titanium orthosilicate (TiSiO4) (P6_3mc) | HSE06 (remark: doubtful: the cell and its end members may not have kept one structure) | mixing energy relative to SiO2 and TiO2 in the P63/mmc structure 0.039 meV/atom
Ti3SiO8 (P3m1) | HSE06 (remark: doubtful: the cell and its end members may not have kept one structure) | mixing energy relative to SiO2 and TiO2 in the P63/mmc structure 12.45 meV/atom